First-principles data

Q: What does r²SCAN give for Li3As4O12 [C2/m]?
A: The bulk modulus B is 86 GPa.

Q: What does r²SCAN give for K2MgS2 [No. 72]?
A: The bulk modulus B is 27 GPa.